Computed values

At the r²SCAN level, Na15MgRh8F48 (P312, #149) (remark: the magnetic order is undecided) shows a max. atomic moment of 0.58 Bohr magnetons, a magnetic polarization J of 0.06 T, a Fermi-level spin polarization magnitude of 100 % and a FM stabilisation energy against the most favourable competing order of -1 meV per magnetic atom.
At the r²SCAN level, Mg2RhP (P63/mmc, #194) shows an atomic volume of 16 Å³/atom.